Simulation summary

An In atom (with a share of the trapped electrons; neighbours O at 2.09, 2.14 and 2.18 Å; nearest metal In at 2.90 Å; 3.9 Å from the defect) at an O vacancy holding one H (charge -1; as H on metal; the missing O was bonded to 2 Ga and 1 Zn; nearest metals Ga at 1.8 Å, Ga at 1.9 Å, Zn at 2.4 Å, Zn at 3.1 Å and Zn at 3.3 Å) in low-density amorphous InGaZnO4 (5.24 g/cm³) was studied in LAK on r2SCAN geometries (remark: such values missed their lab check, which had only other elements; a learned potential made the glass; metals trap two of the electrons, and in HSE06 such forms are almost never as stable as charge +1; the sign means little, as η is near 1), where its C_Q (e²qQ/h) of ¹¹⁵In equals 438 MHz and its EFG asymmetry parameter η equals 0.93.